Task: estimate the PBEsol result for Rh segregated at the Σ9 (114)[1-10] symmetric tilt grain boundary in bcc Mo (areal solute density 1/0.84 nm⁻²) (remark: only its sign in r2SCAN was checked against measurements).
Answer: Rice-Wang ΔW_sep per solute, most favorable free-surface site on either side of the fracture (< 0 embrittling) -0.12 eV

Q: What does RPBE give for the fcc Cu Σ19(331)[1-10] STGB containing a solute Pd atom (areal solute density 1/1.11 nm⁻²) (remark: only its sign in r2SCAN was checked against measurements)?
A: The Rice-Wang ΔW_sep per solute, most favorable free-surface site on either side of the fracture (< 0 embrittling) is 0.06 eV.